First-principles data

Formula & Symmetry & System & Functional & Remark & Result & experiment \\
\hline
ScMo₂AlIn₃ & #65 & Cmmm ordering, 50% unlike pairs & HSE06 & - & computed band-gap energy 0.00 eV & - \\
MgZn₇S₇Se & #156 & - & PBEsol+D3(BJ) & - & formation energy per atom -0.90 eV per atom & - \\
Y₂STeH₂ & #164 & - & LDA & doubtful & electron effective mass m* 0.25 m₀ & - \\
Mn₃FeHg₂Al₂ & #69 & using the Mn₃FeZn₂Al₂ cell parameters & MACE-MPA-0 (machine-learned potential) & - & bulk modulus 234 GPa & - \\
Ce₂Pt₄ZnAl₃ & #115 & using the Ce₂Pt₄ZnSn₃ cell parameters & PBEsol & - & ⟨dNN⟩ 2.742 Å; mean distance between the Al site and its first-shell neighbors 2.594 Å & - \\
SiSeS & P2/m & - & MACE-MPA-0 (machine-learned potential) & - & formation energy per atom -0.16 eV per atom & - \\
Al₅As₄Bi & #82 & - & PBEsol+D3(BJ) & doubtful & electron effective mass m* 0.35 m₀ & - \\
CaInBr₃ & #62 & - & MACE-MPA-0 (machine-learned potential) & - & formation energy per atom -1.66 eV per atom & - \\
BiAs₃Te₆ & #11 & - & PET-MAD-S 1.6 (machine-learned potential) & - & arithmetic mean of the Voigt and Reuss shear moduli 7.03 GPa; polycrystalline Young's modulus (Hill) 17.91 GPa; Poisson's ratio from the Hill-averaged bulk and shear moduli 0.273; isotropic aggregate VP 1.964 km s⁻¹; speed of sound (shear waves, polycrystal) 1.097 km s⁻¹; elastic Debye temperature θD 112.2 K & - \\
Fe₂Ru₄InGa & #123 & - & SevenNet-l3i5 (machine-learned potential) & - & second-order elastic constant C44 65.81 GPa; Poisson's ratio from the Hill-averaged bulk and shear moduli 0.377; isotropic aggregate VP 5.106 km s⁻¹; speed of sound (shear waves, polycrystal) 2.271 km s⁻¹; elastic Debye temperature θD 313.8 K & - \\
RbLaO₂ & #166 & - & M11 & - & computed minimum direct energy gap 9.716 eV & - \\
alpha-tellurium dioxide & - & +3% isotropic strain within the (001) plane & r2SCAN & - & E_onset (α = 10 μm⁻¹) 3.715 eV; R at 589 nm 16.65 %; refractive index at 589 nm 2.379; k at 589 nm 0.000 & unstrained TeO2 (P41212): refractive index = 2.35 \\